DFT results

With PET-OMat-S (machine-learned potential), we obtain for Hf4IrAu (P4/mmm) a lowest optical phonon at the zone centre (negative if imaginary) of 61.22 cm⁻¹.

Calculations on Al₃GaB₂P₆ (P3m1) with DFT-r2SCAN yield a density of 2.830 g/cm³, a mean distance to the nearest neighbour of 2.175 Å, a lattice constant a of 3.657 Å, a lattice constant c of 18.15 Å and a mean distance from the P site to its first shell of neighbours of 2.247 Å.